Calculated properties

At the PET-OMAD-S (machine-learned potential) level, monoclinic In$_8$Ga$_3$ (space group C2/m) (remark: doubtful: it relaxed to a cell whose proportions differ from the given one's by over 8%) shows a lowest zone-center optical phonon frequency (negative if imaginary) of 29.00 cm-1.